crystal, symmetry, system, method, remark, density of states within about 0.2 eV of the Fermi level [states/eV per atom]
hexagonal Y3Ni2CuAl3, "P-62m, no. 189", -, BLYP, -, 0.686
SrAgAl3Ga3, P4mm, -, HSE06, doubtful, 0.237
orthorhombic Pb3Si6C, "Imm2, no. 44", -, r2SCAN, -, 0.163
NbCr3Al2C2, P3m1, -2% biaxial strain in the (0001) plane, HSE06, "doubtful: the average over energy may be far from the value at the Fermi level itself, and can even change the other way", 0.322